Calculated properties

formula; space group; functional; result
BiFe2GaO6; C2/c; r²SCAN; "magnetic ordering temperature in the mean-field approximation 704 K; T_CW -703 K; magnon band width 78 meV; maximum spin-wave velocity 35 km s⁻¹; minimum spin-wave velocity 6.6 km s⁻¹"
InPt2Eu2; No. 15; r2SCAN+U; "magnetic ordering temperature in the mean-field approximation 50 K; T_CW 50 K; magnon band width 5.9 meV"
Cr3CsS3; No. 176; r²SCAN; "magnetic ordering temperature in the mean-field approximation 767 K; magnon band width 192 meV; minimum spin-wave velocity 7.6 km s⁻¹"
In2Co; No. 2; r²SCAN; magnetic ordering temperature in the mean-field approximation 696 K
Ta4MnBa3O15; No. 127; r²SCAN; "magnetic ordering temperature in the mean-field approximation 195 K; T_CW -205 K; magnon band width 33 meV; maximum spin-wave velocity 20 km s⁻¹"
CH6Br3MnP; No. 1; r²SCAN; "magnetic ordering temperature in the mean-field approximation 115 K; T_CW -119 K"
Ru2CuBa3O9; No. 11; r²SCAN; "magnetic ordering temperature in the mean-field approximation 277 K; T_CW -203 K"
V2NiS4; No. 12; r²SCAN; magnetic ordering temperature in the mean-field approximation 512 K
Sr2MnGaO5; Fmmm; r²SCAN; "magnetic ordering temperature in the mean-field approximation 276 K; T_CW -277 K; magnon band width 39 meV; maximum spin-wave velocity 17 km s⁻¹; minimum spin-wave velocity 9.9 km s⁻¹"
IrZrYO6; No. 163; r²SCAN; "magnetic ordering temperature in the mean-field approximation 96 K; T_CW 0.17 K"
C2H8Cl3MnN; No. 14; r²SCAN; "magnetic ordering temperature in the mean-field approximation 110 K; T_CW -113 K; magnon band width 11 meV; maximum spin-wave velocity 5.5 km s⁻¹; minimum spin-wave velocity 0.07 km s⁻¹"
Ti4Ni15O24; No. 164; r²SCAN; magnetic ordering temperature in the mean-field approximation 394 K
Sc2Hf2Co3; R-3m; r²SCAN; "magnetic ordering temperature in the mean-field approximation 327 K; T_CW 141 K; magnon band width 407 meV; maximum spin-wave velocity 67 km s⁻¹; minimum spin-wave velocity 21 km s⁻¹"